DFT-PBEsol run on Ca₂Ag₃ (space group No. 164) finished: B0 = 34 GPa
SevenNet-l3i5 (machine-learned potential) run on AlScZr2 (space group Pmm2) (remark: doubtful: it relaxed to a cell whose proportions differ from the given one's by over 8%) finished: B0 = 70 GPa
MACE-MPA-0 (machine-learned potential) run on LaFeCoP₂ (space group No. 119) finished: B0 = 128 GPa
DFT-PBEsol run on ordered Al₂CS₀.₅Se₀.₅ (space group No. 82) finished: B0 = 111 GPa
MACE-MPA-0 (machine-learned potential) run on ordered In₀.₅GaAl₀.₅O₃ (space group No. 1) finished: B0 = 166 GPa
MACE-MPA-0 (machine-learned potential) run on Cr2Mn3Al (space group P4/mmm) finished: B0 = 150 GPa
MACE-MPA-0 (machine-learned potential) run on V4NiGaC2 (space group P-6m2) finished: B0 = 171 GPa
MACE-MPA-0 (machine-learned potential) run on MgCd3Se3S (space group R3m) finished: B0 = 43 GPa
MACE-MPA-0 (machine-learned potential) run on Zr₆C₂B (space group No. 162) finished: B0 = 100 GPa
DFT-PBEsol run on In3AlP2Sb2 (space group Pmm2) finished: B0 = 56 GPa
MACE-MPA-0 (machine-learned potential) run on Li₂CdGeSe₂Te₂ (space group No. 42) finished: B0 = 26 GPa
MACE-MPA-0 (machine-learned potential) run on Ta2VC2Si (space group I4mm) finished: B0 = 215 GPa
DFT-PBEsol run on RbLiCdSeS (space group C2221) finished: B0 = 25 GPa
DFT-PBEsol run on In2CuGa3O6 (space group C2/m) finished: B0 = 144 GPa
DFT-PBEsol run on Sr₄MgTe₅ (space group No. 166) finished: B0 = 38 GPa
MACE-MPA-0 (machine-learned potential) run on Ba₂AgAuO₄ (space group No. 12) finished: B0 = 67 GPa
DFT-PBEsol run on SrRuIrSi₂ (space group No. 119) finished: B0 = 111 GPa
DFT-PBEsol run on Ca₂AgAlS₄ (space group No. 121) finished: B0 = 52 GPa
WC run on CdPbN2 (space group I-42d) finished: B0 = 106 GPa
PET-OMAD-S+D3(BJ) (machine-learned potential) run on ordered W₀.₇₅Mo₀.₂₅O₂ (space group No. 25) finished: B0 = 100 GPa
DFT-PBEsol run on Ni₂Sn₃ (space group No. 194) finished: B0 = 108 GPa
rVV10 run on LaHBrI (space group No. 186) finished: B0 = 27 GPa
DFT-PBEsol run on La2Ag3In (space group Cm) finished: B0 = 65 GPa
PET-OMat-S (machine-learned potential) run on YAlPAs (space group Cc) finished: B0 = 61 GPa